Calculated properties

tetragonal P42/nmc HfO2 with Ca substituting 3.12% of the cation sites and charge-compensating vacancies on 1.56% of the O sites, in-plane lattice fixed to the polar phase's (111) plane at -1% biaxial strain, most stable orientation of this phase, one Hf31CaO63 special quasirandom structure by r2SCAN+rVV10 (remark: the tetragonal cell is distorted, and is tetragonal only on average) -> mean Bader charge of Ca 1.59 e, mean Bader charge of Hf 2.73 e, mean Bader charge of O -1.37 e